When a scandium-for-titanium substitution in Ti3Ni2Au3 (P-62m, no. 189) (substituted fraction x = 1/9) is calculated with r²SCAN, the substitutional energy is -0.68 eV.